| crystal | case | theory | remark | defect level (+1/0) above E$_V$ of 4H-SiC [eV] |
|---|---|---|---|---|
| Si vacancy with added 4 H near the interface of SiO2 on the polar faces of 4H-SiC | 0.7 Å inside 4H-SiC from interface 1, SiO$_2$/4H-SiC on the (0001) Si face | HISS | one site in one model; one charge is only metastable; its depth differs with its charge; the same calculation in HSE06 missed its lab check | -3.27 |